DFT results

Within DFT-r2SCAN, Sc(Hf) in orthorhombic HfCrAl4 in Pmma, #51 (12.5% Sc-doped) is found to have a density of states within about 0.4 eV of the Fermi level of 0.421 states/eV per atom, a spin polarisation near the Fermi level of -30.92 %, a net spin moment of the cell of 14.39 μB and a largest spin moment on one atom of 2.319 μB. Within SevenNet-l3i5 (machine-learned potential), a neutral Mo vacancy (next to 4 Mo and 4 W) in W2Mo5 in I4/mmm (35-atom cell, W-rich) is found to have a formation energy of 3.16 eV. Within r²SCAN+SOC, Ca(Sr) in tetragonal SrNiSn3 in I4mm, #107 (site fraction 1/5) is found to have a density of states within about 0.4 eV of the Fermi level of 0.332 states/eV per atom. The (001) surface of TiTa2Ge3Si3 in C2 (20.0 Å film) was studied in DFT-r2SCAN, where its surface energy equals 2.28 J/m2. Te substituting for Se in FeRhSe2 in P-4m2 (12.5% Te) was studied in r²SCAN+D3(BJ) (remark: doubtful: the cells may be in different spin or electronic states, so their differences needn't come from the stated change), where its net spin moment of the cell equals 13.55 μB. Within DFT (LDA), B(i) (q = 0) in tetragonal Ca2IrCuN in P4/mmm, #123 (simulation box of 30 atoms) is found to have a density of states within about 0.4 eV of the Fermi level of 0.333 states/eV per atom. Within DD-r²SCANH, tetragonal CsKNa2SeTe in P4mm, #99 is found to have a calculated band gap of 3.80 eV. Within OFR2, V(Rh) (q = 0) (next to 4 Mo and 8 Rh) in orthorhombic MoRh2 in Cmcm, #63 (simulation box of 36 atoms) is found to have a density of states within about 0.4 eV of the Fermi level of 0.822 states/eV per atom. Within DFT-HSE06, V(Rb) (q = 0) in tetragonal RbScF2Cl2 in P4/mmm, #123 (simulation box of 24 atoms) is found to have a calculated widest gap near the Fermi level of 5.687 eV, a calculated gap between filled and empty levels of 0.000 eV, a net spin moment of the cell of 1 μB and a largest spin moment on one atom of 0.098 μB. triclinic Rb2Sr4Bi2O9F in P1, #1 (near configuration) was studied in r²SCAN+D4 (remark: doubtful: the cells may differ in a second way, such as a distortion that only some of them made, so their differences needn't come from the stated change), where its interaction energy of the pair (negative for attraction) equals -2.060 eV. Within PET-OMat-S (machine-learned potential), Zr6IrBi2 in P-62m is found to have a shear modulus (Hill average) of 43.99 GPa, a Young's modulus (Hill average) of 115.7 GPa, an elastic constant C11 of 159.5 GPa, an elastic constant C12 of 78.00 GPa, an elastic constant C13 of 82.53 GPa and an elastic constant C33 of 135.2 GPa. Within r²SCAN+SOC, hexagonal HfTiSn in P-62m, #189 is found to have a formation energy of -0.40 eV/atom. Within HISS, Ti4GaGe7 in C2 is found to have a density of states within about 0.4 eV of the Fermi level of 0.211 states/eV per atom. Within DFT-r2SCAN, Ba2Pd4As2BiSb in Cmcm is found to have a formation energy of -0.81 eV/atom. V(Ga) (q = 0) (site 4 of 5) in a sheet of InGa5TeSe5 (36-atom supercell, elemental reference states) was studied in r²SCAN+rVV10, where its formation energy equals 3.27 eV. A (001)-cut slab of MgScPt (roughly 8 angstroms thick, using the ordered phase's crystallographic axes, outermost scandium atoms replaced by hafnium) was studied in DFT-HSE06, where its work function equals 3.87 eV. Within DFT-r2SCAN, tetragonal K2MnCl4Br2 (101) in I4/mmm, #139 (5.7 Å slab) is found to have an electron affinity of 5.58 eV. Within HSE06+D3, triclinic Au4As4Se3S in P1, #1 is found to have a density of 8.151 g/cm³, a mean distance to the nearest neighbour of 2.389 Å, a lattice constant a of 5.726 Å, a lattice constant b of 5.912 Å, a lattice constant c of 8.165 Å and a mean distance from S to its 3 nearest neighbours of 2.382 Å. hexagonal Pd6Sb2P (10-10) in P-62m, #189 (6.0 Å slab) was studied in r²SCAN+SOC, where its density of states within about 0.2 eV of the Fermi level equals 0.339 states/eV per atom. Within PET-MAD-S 1.6 (machine-learned potential), a neutral Ga vacancy (site 1 of 7) in InGa7As2Sb6 in P1 (32-atom cell, from the pure elements) is found to have a formation energy of 2.58 eV. Within SevenNet-l3i5+D3(BJ) (machine-learned potential), ScBi4SbTe9 in Cm is found to have a lowest optical phonon at the zone centre (negative if imaginary) of 33.89 cm⁻¹. tetragonal KNaGdTaO5 in P4/nmm, #129 was studied in PBEsol+SOC (remark: doubtful), where its largest spin moment on one atom equals 6.733 μB and its largest orbital moment on one atom, in size equals 0.017 μB. tetragonal Ta3Mo5 (100) in I4/mmm, #139 (11.2 Å slab) was studied in vdW-DF2 (remark: doubtful: it includes the strain energy of another functional's geometry), where its surface energy equals 2.41 J/m2. Within vdW-DF-C09, an ultrathin sheet of rhombohedral ScCl (scandium monochloride) in R-3m, #166 (number of layers: 1) is found to have a density of states within about 0.2 eV of the Fermi level of 1.797 states/eV per atom. Within DFT-PBEsol, Cd(Sc) (4-fold site) in rhombohedral CaMgSc4O8 in R3m, #160 (site fraction 1/16) is found to have a substitution energy of 7.54 eV. Within DFT-HSE06, rhombohedral KNaHg2Br6 in R-3, #148 is found to have a volume of 36.3 Å³/atom. Within DFT-PBEsol, monoclinic HfH2Se2 in C2/m, #12 (remark: doubtful: it relaxed to a cell whose proportions differ from the given one's by over 8%) is found to have an electron effective mass of 0.43 m_e. orthorhombic WRh3 (001) in Pmmn, #59 (14.2 Å slab) was studied in r²SCAN+D3(BJ)+SOC, where its density of states within about 0.2 eV of the Fermi level equals 0.969 states/eV per atom. Within HLE17, La(U) (12-fold site) in tetragonal U2Cu2As3O in P4/nmm, #129 (25% La-doped) is found to have a density of states within about 0.4 eV of the Fermi level of 0.489 states/eV per atom, a spin polarisation near the Fermi level of 51.89 %, a net spin moment of the cell of 7.092 μB and a largest spin moment on one atom of 2.706 μB. Within DFT-HSE06, tetragonal FeIr2Pt in I-4m2, #119 is found to have a magnetic moment of 0.99 μB/atom. monoclinic ordered ZrTe0.5Se1.5 in Cm, #8 was studied in MACE-MPA-0 (machine-learned potential), where its bulk modulus equals 63 GPa. rhombohedral Cu6Zn (10-11) in R-3, #148 (8.5 Å slab) was studied in DFT (LDA), where its calculated band gap equals 0.00 eV.